Ca2MoSeO8 in I-4 by LDA → transverse acoustic velocity vT in polycrystalline form 3.216 km/s, θD from elastic constants 467.7 K
Be2PN3 in Cmc21 by PBEsol → transverse acoustic velocity vT in polycrystalline form 7.507 km/s, θD from elastic constants 1242 K
InGeI2Br in Cm by PBEsol → transverse acoustic velocity vT in polycrystalline form 1.278 km/s, θD from elastic constants 130.2 K
Ta6VCr2Co3 in Immm by MACE-MPA-0 (machine-learned potential) → transverse acoustic velocity vT in polycrystalline form 2.417 km/s, θD from elastic constants 330.4 K